Calculated properties

r²SCAN run on amorphous 3:2:1 indium-gallium-zinc oxide, O atom (bonded to 2 In and 2 Ga; 3.35 Å from the defect) at an O vacancy (charge +2; the missing O was bonded to 1 In, 1 Ga and 2 Zn; nearest metals In at 2.2 Å, Zn at 2.3 Å, Ga at 2.5 Å, Zn at 2.6 Å and In at 3.6 Å) (remark: not checked against measurements; a learned potential made the glass; includes a lasting rearrangement of the glass; without the cell's charged background, about 0.2 eV higher per unit of positive charge; with the core hole its sign may differ) finished: ΔEB(O 1s, initial state) with respect to the pristine-film O average = 1.03 eV, defect-induced initial-state shift in the O 1s binding energy of the same atom = -0.32 eV
r²SCAN run on amorphous In-Ga-Zn oxide (In:Ga:Zn = 2:3:1), O atom (bonded to 3 In; 3.07 Å from the defect) at interstitial H (charge -1; as H on metal; nearest metals In at 2.0 Å, In at 2.0 Å, Ga at 2.6 Å, Zn at 3.2 Å and In at 3.3 Å) (remark: not checked against measurements; a learned potential made the glass; usually not the lowest form at this charge; without the cell's charged background, about 0.2 eV higher per unit of positive charge; with the core hole its sign may differ) finished: ΔEB(O 1s, initial state) with respect to the pristine-film O average = -0.50 eV, defect-induced initial-state shift in the O 1s binding energy of the same atom = -0.10 eV
r²SCAN run on amorphous indium-gallium oxide (1:5 In:Ga), O atom (bonded to 3 Ga; to 1 In and 2 Ga without the defect; 1.62 Å from the defect) at interstitial H (charge -1; as a hydroxyl; nearest metals Ga at 2.6 Å, In at 2.7 Å, Ga at 2.8 Å, Ga at 2.9 Å and Ga at 3.2 Å) (remark: not checked against measurements; a learned potential made the glass; metals trap two of the electrons, and in HSE06 such forms are almost never as stable as charge +1; includes a lasting rearrangement of the glass; without the cell's charged background, about 0.2 eV higher per unit of positive charge; with the core hole its sign may differ) finished: ΔEB(O 1s, initial state) with respect to the pristine-film O average = 0.01 eV, defect-induced initial-state shift in the O 1s binding energy of the same atom = -0.01 eV
r²SCAN run on amorphous InGaZnO4 of low density (5.53 g/cm³), O atom (bonded to 2 In and 2 Ga; 2.81 Å from the defect) at an O vacancy holding two H (charge 0; as two H on metals; the missing O was bonded to 3 In and 1 Ga; nearest metals Ga at 1.9 Å, In at 2.3 Å, In at 2.4 Å, In at 2.8 Å and Zn at 3.3 Å) (remark: not checked against measurements; a learned potential made the glass; includes a lasting rearrangement of the glass; with the core hole its sign may differ) finished: ΔEB(O 1s, initial state) with respect to the pristine-film O average = 0.44 eV, defect-induced initial-state shift in the O 1s binding energy of the same atom = 0.08 eV
r²SCAN run on amorphous indium-gallium oxide (1:2 In:Ga), O atom (bonded to 1 In and 2 Ga; 2.93 Å from the defect) at an O vacancy (charge 0; the missing O was bonded to 1 In and 2 Ga; nearest metals Ga at 1.2 Å, In at 2.2 Å, Ga at 2.6 Å, Ga at 2.8 Å and Ga at 3.5 Å) (remark: not checked against measurements; a learned potential made the glass; with the core hole its sign may differ) finished: ΔEB(O 1s, initial state) with respect to the pristine-film O average = 0.09 eV, defect-induced initial-state shift in the O 1s binding energy of the same atom = -0.23 eV
r²SCAN run on amorphous gallium-zinc oxide (1:1 Ga:Zn), O atom (neighbours Ga at 1.83 Å (which has 4 O), Ga at 1.85 Å (4 O), Zn at 2.05 Å (4 O)), pristine structure from quench run 3 (remark: not checked against measurements; a learned potential made the glass) finished: ΔEB(O 1s, initial state) with respect to the pristine-film O average = -0.14 eV
r²SCAN run on amorphous In-Ga-Zn oxide (In:Ga:Zn = 5:1:3), O atom (bonded to 3 In and 1 Zn; 2.70 Å from the defect) at an O vacancy holding one H (charge -1; as H on metal; the missing O was bonded to 3 In and 1 Zn; nearest metals In at 1.6 Å, In at 2.0 Å, Zn at 2.1 Å, In at 2.7 Å and In at 3.4 Å) (remark: not checked against measurements; a learned potential made the glass; it may ionize in a larger cell; metals trap two of the electrons, and in HSE06 such forms are almost never as stable as charge +1; without the cell's charged background, about 0.2 eV higher per unit of positive charge; with the core hole its sign may differ) finished: ΔEB(O 1s, initial state) with respect to the pristine-film O average = 0.05 eV, defect-induced initial-state shift in the O 1s binding energy of the same atom = -0.02 eV
r²SCAN run on amorphous 3:1:1 indium-gallium-zinc oxide, O atom (bonded to 3 In and 1 Zn; 2.40 Å from the defect) at an O vacancy (charge +2; the missing O was bonded to 4 In; nearest metals In at 2.2 Å, In at 2.6 Å, In at 2.7 Å, In at 3.1 Å and In at 3.6 Å) (remark: not checked against measurements; a learned potential made the glass; without the cell's charged background, about 0.2 eV higher per unit of positive charge; with the core hole its sign may differ) finished: ΔEB(O 1s, initial state) with respect to the pristine-film O average = 0.33 eV, defect-induced initial-state shift in the O 1s binding energy of the same atom = 0.40 eV
r²SCAN run on amorphous In-Ga oxide (In:Ga = 2:1), O atom (bonded to 2 In and 1 Ga; to 3 In and 1 Ga without the defect; 2.78 Å from the defect) at an O vacancy with one H 2.6 Å away (charge -1; as H on metal; the missing O was bonded to 3 In and 1 Ga; the metals nearest to the vacant site are In at 1.7 Å, Ga at 2.2 Å, In at 2.2 Å, Ga at 2.5 Å and Ga at 3.5 Å) (remark: not checked against measurements; a learned potential made the glass; metals trap two of the electrons, and in HSE06 such forms are almost never as stable as charge +1; without the cell's charged background, about 0.2 eV higher per unit of positive charge; with the core hole its sign may differ) finished: ΔEB(O 1s, initial state) with respect to the pristine-film O average = 0.03 eV, defect-induced initial-state shift in the O 1s binding energy of the same atom = -0.36 eV
r²SCAN run on amorphous In-Ga-Zn oxide (In:Ga:Zn = 1:1:4), O atom (neighbours Ga at 1.94 Å (which has 4 O), Zn at 1.97 Å (4 O), Zn at 2.06 Å (4 O), Zn at 2.13 Å (4 O); 2.93 Å from the defect) at an O vacancy holding one H (charge +1; as H on metal; the missing O was bonded to 1 Ga and 2 Zn; nearest metals Ga at 1.8 Å, Zn at 2.1 Å, Zn at 2.8 Å, Zn at 3.2 Å and Zn at 3.3 Å) (remark: not checked against measurements; a learned potential made the glass; without the cell's charged background, about 0.2 eV higher per unit of positive charge; with the core hole its sign may differ) finished: ΔEB(O 1s, initial state) with respect to the pristine-film O average = 0.54 eV, defect-induced initial-state shift in the O 1s binding energy of the same atom = 0.41 eV
r²SCAN run on amorphous In-Zn oxide (In:Zn = 1:3), O atom (bonded to 1 In and 3 Zn; to 2 In and 2 Zn without the defect; 3.20 Å from the defect) at an O vacancy holding one H (charge +1; as H on metal; the missing O was bonded to 1 In and 3 Zn; nearest metals Zn at 2.0 Å, Zn at 2.1 Å, In at 2.4 Å, Zn at 2.8 Å and Zn at 3.4 Å) (remark: not checked against measurements; a learned potential made the glass; without the cell's charged background, about 0.2 eV higher per unit of positive charge; with the core hole its sign may differ) finished: ΔEB(O 1s, initial state) with respect to the pristine-film O average = 0.07 eV, defect-induced initial-state shift in the O 1s binding energy of the same atom = 0.20 eV
r²SCAN run on amorphous 10:1:1 indium-gallium-zinc oxide, O atom (bonded to 3 In; 2.44 Å from the defect) at an O vacancy (charge 0; the missing O was bonded to 2 In, 1 Ga and 1 Zn; nearest metals In at 1.4 Å, Ga at 1.7 Å, In at 2.5 Å, Zn at 2.6 Å and In at 3.5 Å) (remark: not checked against measurements; a learned potential made the glass; with the core hole its sign may differ) finished: ΔEB(O 1s, initial state) with respect to the pristine-film O average = -0.42 eV, defect-induced initial-state shift in the O 1s binding energy of the same atom = 0.21 eV
r²SCAN run on amorphous indium-gallium oxide (1:1 In:Ga), O atom (bonded to 1 In and 2 Ga; 3.10 Å from the defect) at an O vacancy holding one H (charge +1; as H on metal; the missing O was bonded to 2 In and 1 Ga; nearest metals Ga at 1.7 Å, In at 2.2 Å, In at 2.3 Å, In at 3.6 Å and In at 3.7 Å) (remark: not checked against measurements; a learned potential made the glass; without the cell's charged background, about 0.2 eV higher per unit of positive charge; with the core hole its sign may differ) finished: ΔEB(O 1s, initial state) with respect to the pristine-film O average = 0.44 eV, defect-induced initial-state shift in the O 1s binding energy of the same atom = 0.00 eV
r²SCAN run on amorphous gallium-zinc oxide (1:5 Ga:Zn), O atom (bonded to 2 Ga and 1 Zn; 3.31 Å from the defect) at an O vacancy with one H 2.5 Å away (charge -1; as H on metal; the missing O was bonded to 1 Ga and 3 Zn; the metals nearest to the vacant site are Ga at 1.6 Å, Zn at 1.6 Å, Zn at 1.7 Å, Zn at 2.5 Å and Ga at 3.2 Å) (remark: not checked against measurements; a learned potential made the glass; metals trap two of the electrons, and in HSE06 such forms are almost never as stable as charge +1; without the cell's charged background, about 0.2 eV higher per unit of positive charge; with the core hole its sign may differ) finished: ΔEB(O 1s, initial state) with respect to the pristine-film O average = -0.39 eV, defect-induced initial-state shift in the O 1s binding energy of the same atom = -0.40 eV
r²SCAN run on amorphous In-Zn oxide (In:Zn = 1:5), O atom (bonded to 1 In and 3 Zn; 3.97 Å from the defect) at an O vacancy holding two H (charge +2; as one H on metal and a hydroxyl; the missing O was bonded to 2 In and 2 Zn; nearest metals Zn at 1.8 Å, In at 2.4 Å, In at 2.4 Å, Zn at 2.8 Å and Zn at 3.6 Å) (remark: not checked against measurements; a learned potential made the glass; without the cell's charged background, about 0.2 eV higher per unit of positive charge; with the core hole its sign may differ) finished: ΔEB(O 1s, initial state) with respect to the pristine-film O average = 0.19 eV, defect-induced initial-state shift in the O 1s binding energy of the same atom = 0.27 eV
r²SCAN run on amorphous 1:2:1 indium-gallium-zinc oxide, O atom (bonded to 1 In, 2 Ga and 1 Zn; to 1 In, 1 Ga and 1 Zn without the defect; 2.60 Å from the defect) at interstitial H (charge -1; as H on metal; nearest metals Ga at 1.6 Å, Ga at 1.8 Å, Ga at 2.8 Å, In at 3.0 Å and Ga at 3.2 Å) (remark: not checked against measurements; a learned potential made the glass; usually not the lowest form at this charge; without the cell's charged background, about 0.2 eV higher per unit of positive charge; with the core hole its sign may differ) finished: ΔEB(O 1s, initial state) with respect to the pristine-film O average = -0.29 eV, defect-induced initial-state shift in the O 1s binding energy of the same atom = -0.27 eV
r²SCAN run on amorphous In-Zn oxide (In:Zn = 2:1), O atom (bonded to 3 In and 1 Zn; 3.50 Å from the defect) at interstitial H (charge +1; as a hydroxyl; nearest metals In at 2.6 Å, In at 2.7 Å, In at 2.8 Å, In at 2.9 Å and In at 3.0 Å) (remark: not checked against measurements; a learned potential made the glass; without the cell's charged background, about 0.2 eV higher per unit of positive charge; with the core hole its sign may differ) finished: ΔEB(O 1s, initial state) with respect to the pristine-film O average = 0.62 eV, defect-induced initial-state shift in the O 1s binding energy of the same atom = 0.18 eV
r²SCAN run on amorphous 1:4:1 indium-gallium-zinc oxide, O atom (of a hydroxyl; neighbours Ga at 1.89 Å (which has 4 O), In at 2.35 Å (6 O), Zn at 2.38 Å (5 O); H at 0.970 Å; 0.97 Å from the defect) at interstitial H (charge +1; as a hydroxyl; nearest metals Ga at 2.4 Å, In at 2.7 Å, Ga at 3.0 Å, Zn at 3.1 Å and Ga at 3.4 Å) (remark: not checked against measurements; a learned potential made the glass; without the cell's charged background, about 0.2 eV higher per unit of positive charge; with the core hole its sign may differ) finished: ΔEB(O 1s, initial state) with respect to the pristine-film O average = 0.76 eV, defect-induced initial-state shift in the O 1s binding energy of the same atom = 1.86 eV
r²SCAN run on amorphous indium-zinc oxide (1:2 In:Zn), O atom (bonded to 2 In and 2 Zn; to 1 In and 3 Zn without the defect; 3.59 Å from the defect) at interstitial H (charge -1; as a hydroxyl; nearest metals Zn at 2.5 Å, Zn at 2.6 Å, Zn at 2.7 Å, Zn at 2.8 Å and Zn at 2.9 Å) (remark: not checked against measurements; a learned potential made the glass; it may ionize in a larger cell; metals trap two of the electrons, and in HSE06 such forms are almost never as stable as charge +1; includes a lasting rearrangement of the glass; without the cell's charged background, about 0.2 eV higher per unit of positive charge; with the core hole its sign may differ) finished: ΔEB(O 1s, initial state) with respect to the pristine-film O average = 0.13 eV, defect-induced initial-state shift in the O 1s binding energy of the same atom = -0.33 eV
r²SCAN run on amorphous Ga-Zn oxide (Ga:Zn = 2:1), O atom (bonded to 3 Ga; 3.41 Å from the defect) at interstitial H (charge -1; as a hydroxyl; nearest metals Ga at 2.4 Å, Zn at 2.5 Å, Ga at 2.7 Å, Zn at 2.8 Å and Ga at 2.9 Å) (remark: not checked against measurements; a learned potential made the glass; metals trap two of the electrons; includes a lasting rearrangement of the glass; without the cell's charged background, about 0.2 eV higher per unit of positive charge; with the core hole its sign may differ) finished: ΔEB(O 1s, initial state) with respect to the pristine-film O average = 0.47 eV, defect-induced initial-state shift in the O 1s binding energy of the same atom = -0.01 eV
r²SCAN run on amorphous 3:1:2 indium-gallium-zinc oxide, O atom (neighbours Ga at 1.86 Å (which has 4 O), Ga at 1.89 Å (4 O), Ga at 1.98 Å (3 O); 3.29 Å from the defect) at an O vacancy (charge 0; the missing O was bonded to 2 In, 1 Ga and 1 Zn; nearest metals In at 1.7 Å, Ga at 1.8 Å, In at 2.7 Å, Zn at 2.7 Å and Ga at 3.6 Å) (remark: not checked against measurements; a learned potential made the glass; with the core hole its sign may differ) finished: ΔEB(O 1s, initial state) with respect to the pristine-film O average = 0.58 eV, defect-induced initial-state shift in the O 1s binding energy of the same atom = -0.35 eV
r²SCAN run on amorphous 2:1:2 indium-gallium-zinc oxide, O atom (bonded to 2 In and 2 Zn; 3.14 Å from the defect) at an O vacancy holding one H (charge -1; as H on metal; the missing O was bonded to 3 In and 1 Ga; nearest metals Ga at 1.8 Å, In at 2.2 Å, In at 2.4 Å, In at 2.5 Å and Ga at 3.4 Å) (remark: not checked against measurements; a learned potential made the glass; it may ionize in a larger cell; metals trap two of the electrons, and in HSE06 such forms are almost never as stable as charge +1; without the cell's charged background, about 0.2 eV higher per unit of positive charge; with the core hole its sign may differ) finished: ΔEB(O 1s, initial state) with respect to the pristine-film O average = -0.12 eV, defect-induced initial-state shift in the O 1s binding energy of the same atom = -0.40 eV
r²SCAN run on amorphous gallium-zinc oxide (5:1 Ga:Zn), O atom (bonded to 3 Ga; 3.72 Å from the defect) at interstitial H (charge -1; as a hydroxyl; nearest metals Ga at 2.4 Å, Ga at 2.5 Å, Ga at 2.5 Å, Ga at 2.6 Å and Zn at 2.6 Å) (remark: not checked against measurements; a learned potential made the glass; metals trap two of the electrons; includes a lasting rearrangement of the glass; without the cell's charged background, about 0.2 eV higher per unit of positive charge; with the core hole its sign may differ) finished: ΔEB(O 1s, initial state) with respect to the pristine-film O average = 0.22 eV, defect-induced initial-state shift in the O 1s binding energy of the same atom = 0.10 eV
r²SCAN run on amorphous 2:1:3 indium-gallium-zinc oxide, O atom (bonded to 3 In and 1 Zn; 3.11 Å from the defect) at an O vacancy (charge +2; the missing O was bonded to 2 In and 1 Zn; nearest metals Zn at 2.1 Å, In at 2.4 Å, In at 2.8 Å, Zn at 3.1 Å and Zn at 3.1 Å) (remark: not checked against measurements; a learned potential made the glass; includes a lasting rearrangement of the glass; without the cell's charged background, about 0.2 eV higher per unit of positive charge; with the core hole its sign may differ) finished: ΔEB(O 1s, initial state) with respect to the pristine-film O average = 0.26 eV, defect-induced initial-state shift in the O 1s binding energy of the same atom = 0.18 eV
r²SCAN run on amorphous In-Ga oxide (In:Ga = 3:1), O atom (bonded to 2 In and 1 Ga; 3.50 Å from the defect) at an O vacancy with one H 3.6 Å away (charge -1; as H on metal; the missing O was bonded to 3 In and 1 Ga; the metals nearest to the vacant site are Ga at 1.3 Å, In at 1.7 Å, In at 2.6 Å, In at 2.6 Å and In at 3.7 Å) (remark: not checked against measurements; a learned potential made the glass; metals trap two of the electrons, and in HSE06 such forms are almost never as stable as charge +1; without the cell's charged background, about 0.2 eV higher per unit of positive charge; with the core hole its sign may differ) finished: ΔEB(O 1s, initial state) with respect to the pristine-film O average = -0.94 eV, defect-induced initial-state shift in the O 1s binding energy of the same atom = -0.26 eV
r²SCAN run on amorphous 4:1:1 indium-gallium-zinc oxide, O atom (bonded to 2 In and 2 Zn; 3.90 Å from the defect) at an O vacancy holding one H (charge -1; as H on metal; the missing O was bonded to 1 In and 2 Ga; nearest metals Ga at 1.6 Å, In at 1.7 Å, Ga at 2.1 Å, In at 3.5 Å and In at 3.6 Å) (remark: not checked against measurements; a learned potential made the glass; it may ionize in a larger cell; metals trap two of the electrons, and in HSE06 such forms are almost never as stable as charge +1; without the cell's charged background, about 0.2 eV higher per unit of positive charge; with the core hole its sign may differ) finished: ΔEB(O 1s, initial state) with respect to the pristine-film O average = 0.11 eV, defect-induced initial-state shift in the O 1s binding energy of the same atom = -0.02 eV
r²SCAN run on amorphous In-Ga-Zn oxide (In:Ga:Zn = 2:1:1), O atom (bonded to 2 In and 1 Zn; 3.45 Å from the defect) at an O vacancy holding one H (charge -1; as H on metal; the missing O was bonded to 1 In, 1 Ga and 1 Zn; nearest metals Ga at 1.5 Å, In at 1.9 Å, Zn at 2.4 Å, Ga at 3.4 Å and Ga at 3.6 Å) (remark: not checked against measurements; a learned potential made the glass; it may ionize in a larger cell; metals trap two of the electrons, and in HSE06 such forms are almost never as stable as charge +1; without the cell's charged background, about 0.2 eV higher per unit of positive charge; with the core hole its sign may differ) finished: ΔEB(O 1s, initial state) with respect to the pristine-film O average = -0.48 eV, defect-induced initial-state shift in the O 1s binding energy of the same atom = -0.36 eV
r²SCAN run on amorphous 1:3:2 indium-gallium-zinc oxide, O atom (of a hydroxyl; neighbours Ga at 1.88 Å (which has 5 O), In at 2.59 Å (6 O); H at 0.968 Å; 0.97 Å from the defect) at interstitial H (charge +1; as a hydroxyl; nearest metals Ga at 2.4 Å, Zn at 2.6 Å, In at 3.0 Å, Ga at 3.1 Å and Zn at 3.3 Å) (remark: not checked against measurements; a learned potential made the glass; without the cell's charged background, about 0.2 eV higher per unit of positive charge; with the core hole its sign may differ) finished: ΔEB(O 1s, initial state) with respect to the pristine-film O average = 0.30 eV, defect-induced initial-state shift in the O 1s binding energy of the same atom = 1.09 eV
r²SCAN run on amorphous In-Zn oxide (In:Zn = 5:1), O atom (bonded to 2 In and 2 Zn; 3.90 Å from the defect) at interstitial H (charge +1; as a hydroxyl; nearest metals Zn at 2.5 Å, In at 2.6 Å, In at 2.6 Å, In at 3.0 Å and Zn at 3.2 Å) (remark: not checked against measurements; a learned potential made the glass; without the cell's charged background, about 0.2 eV higher per unit of positive charge; with the core hole its sign may differ) finished: ΔEB(O 1s, initial state) with respect to the pristine-film O average = 0.58 eV, defect-induced initial-state shift in the O 1s binding energy of the same atom = -0.01 eV
r²SCAN run on a-Ga2O3, O atom (bonded to 3 Ga; 2.91 Å from the defect) at an O vacancy (charge +2; the missing O was bonded to 3 Ga; nearest metals Ga at 1.9 Å, Ga at 2.2 Å, Ga at 2.9 Å, Ga at 3.0 Å and Ga at 3.2 Å) (remark: not checked against measurements; a learned potential made the glass; includes a lasting rearrangement of the glass; without the cell's charged background, about 0.2 eV higher per unit of positive charge; with the core hole its sign may differ) finished: ΔEB(O 1s, initial state) with respect to the pristine-film O average = 0.26 eV, defect-induced initial-state shift in the O 1s binding energy of the same atom = -0.35 eV